DFT results

| Formula | System | Method | Remark | W 4f7/2 core-level binding energy relative to E<sub>F</sub> (calibrated against one experimental peak) [eV] | ΔE<sub>B</sub>(W 4f7/2) relative to the substrate line [eV] | Initial-state term of ΔE<sub>B</sub>(W 4f7/2) relative to the substrate line [eV] | Final-state contribution to the W 4f7/2 core-level shift relative to the substrate peak [eV] |
|---|---|---|---|---|---|---|---|
| bare (110)-oriented tungsten surface | surface W atom (bonded to 10 W, and to S of the adsorbate; 0.1 Å above the adsorbate-free surface's top heavy atom; one of 2 alike) beside intact adsorbed MeSH, surface concentration Γ = 0.88 nm⁻² | r2SCAN ΔSCF on r2SCAN+rVV10 geometries | its lab check passed, but had no case like this; at best metastable, as a reacted form is lower | 31.20 | -0.20 | -0.05 | -0.15 |